DFT results

With r2SCAN, we obtain for BaSr₂S₃ in C2/m an E_f of -2.5 eV per atom.